| compound | space group | case | functional | remark | result |
|---|---|---|---|---|---|
| CuCrO4 (copper(II) chromate) | Cmcm | uniaxial strain ε = +1.6% along [100] | r2SCAN | - | spin polarization near E_F -94.49 %; maximum site-projected spin moment 0.653 μ_B; strain energy 1.298 meV/atom; axial stress under uniaxial loading (tensile positive) 2.315 GPa |
| Ti5Co4Ag | P4/mmm | +1.5% uniaxial strain along [110] | PBEsol | - | spin polarization near E_F 10.33 %; axial stress under uniaxial loading (tensile positive) 1.903 GPa |
| BaV3O8 | C2/m | +2% biaxial strain in the (001) plane | PBEsol | - | spin polarization near E_F 75.52 %; maximum site-projected spin moment 0.802 μ_B; strain energy 3.190 meV/atom; half-trace of the in-plane stress tensor (compression negative) 1.814 GPa |
| TiPt6Ge6 | P6/mmm | - | r2SCAN+rVV10 | - | spin polarization near E_F 19.74 %; maximum site-projected spin moment 1.031 μ_B |
| RuCo3Ni3 | R3m | - | mTASK | - | spin polarization near E_F -62.58 %; maximum site-projected spin moment 2.114 μ_B |
| LiPrS2 | R-3m | - | TM | - | spin polarization near E_F 100 %; maximum site-projected spin moment 1.909 μ_B |
| HfCo2Sn | Pm-3m | - | LDA | - | spin polarization near E_F -2.69 %; maximum site-projected spin moment 0.084 μ_B |
| Co2Cu5Ni5 | C2/m | - | PBEsol | - | spin polarization near E_F -53.15 %; maximum site-projected spin moment 1.728 μ_B |
| FeRu5Si4 | P4/mmm | - | LDA | not the ground state | spin polarization near E_F -1.58 %; maximum site-projected spin moment 2.771 μ_B |
| Co3Ni | P63/mmc | - | SCAN+rVV10 | - | spin polarization near E_F -53.17 %; maximum site-projected spin moment 1.858 μ_B |
| CuAgIrBr6 | R3 | +2.4% equibiaxial strain in (0001) | r2SCAN+D3(BJ)-ATM | doubtful: the smearing may have much effect on the result | spin polarization near E_F -73.27 %; maximum site-projected spin moment 0.374 μ_B |
| Y3TiCo8 | R3m | P = 5 GPa | r2SCAN | doubtful | spin polarization near E_F -50.16 %; maximum site-projected spin moment 1.451 μ_B |
| CePdIn2 | Cmcm | - | PBEsol | - | spin polarization near E_F 73.78 %; maximum site-projected spin moment 0.527 μ_B |
| Eu2Zn2SiGe | P-6m2 | - | PBEsol | - | spin polarization near E_F 93.87 %; maximum site-projected spin moment 6.517 μ_B |
| TiRuO3 | R-3m | - | PBEsol | - | spin polarization near E_F 49.84 %; maximum site-projected spin moment 0.511 μ_B |
| V3Si2C2N3 | R3m | - | r2SCAN | doubtful | spin polarization near E_F 46.91 %; maximum site-projected spin moment 1.904 μ_B |